First-principles data

According to rev-vdW-DF2, Mo₄S₅SeTe₂ (Cm) (+0.75% (100) biaxial strain) has a longest distance from Mo to its first shell of neighbours of 2.725 Å and a strain normal to the (100) plane of -0.368 %.
According to PBEsol, Ti3C2Si (P63/mmc) (+1% uniaxial strain along [1-100], other dimensions held) has a density of states within about 0.4 eV of the Fermi level of 0.304 states/eV per atom, an energy relative to the unstrained cell of 1.319 meV/atom and a uniaxial stress, positive in tension of 3.834 GPa.
According to PBEsol, Na3Cl2Br (P-6m2) has an energy of formation of -1.7 eV per atom.
At the PBE level, TaMo (R3̄m) shows a density of states within about 0.2 eV of the Fermi level of 0.924 states/eV per atom and a mean Fermi velocity of 5.776 10⁵ m/s.
At the r²SCAN level, PbHgSeTe (R3m) (at 1 GPa) shows a volume of 28 Å³ per atom.
At the LDA level, K₂ReCl₃Br₃ (R3m) shows a largest spin moment on one atom of 2.100 μB.
According to PBE+U, Pb₂CuTeO₆ (I4/m) (+2% (001) biaxial strain) (remark: doubtful) has a hole mass (harmonic mean over directions) of 0.801 m_e.
According to revPBE, PbGe₃ (P6₃mc) has a density of states within about 0.2 eV of the Fermi level of 0.177 states/eV per atom.